monoclinic ordered Hg0.25Zn0.75S0.75Te0.25 (space group Cm), Li-on-Hg substitution (LiHg), sublattice concentration 1/4 / DD-r²SCANH / calculated ε(lowest unoccupied) − ε(highest occupied) 0.000 eV